Calculated properties

- Ba$_{6}$P$_{2}$NF$_{3}$ (C2/m, monoclinic): r2SCAN+rVV10 calculated band gap E$_{g}$ 1.21 eV
- RhSb (P6$_{3}$/mmc, hexagonal): DFT (r2SCAN) calculated band gap E$_{g}$ 0.00 eV
- Mg$_{3}$In$_{3}$Sn (P6$_{3}$/m, hexagonal): DFT (r2SCAN) calculated band gap E$_{g}$ 0.00 eV
- ScPdAuSn (F-43m): DFT (r2SCAN) calculated band gap E$_{g}$ 0.00 eV
- RuBrCl2 (Ama2): r2SCAN+rVV10 calculated band gap E$_{g}$ 0.00 eV
- MgNi$_{4}$Al$_{3}$ (P4/mmm, tetragonal): DFT (r2SCAN) calculated band gap E$_{g}$ 0.00 eV
- Pb$_{2}$Sn$_{3}$S$_{8}$ (C2/m, monoclinic): r2SCAN+rVV10 calculated band gap E$_{g}$ 0.73 eV
- Rh4AuIn5 (P4/mmm): hybrid DFT (HSE06) calculated band gap E$_{g}$ 0.00 eV